Simulation summary

MgCd4Te5 (space group Imm2), +2.4% biaxial strain in the (010) plane
functional: DFT-PBE
volume: 36.9 Å³/atom